Calculated properties

At the GGA-PBEsol level, Re diffusion in bulk fcc Ir (remark: the same calculation in r2SCAN missed its lab check) shows an energy of the substitutional Re above the most stable state of Re there of 0.00 eV.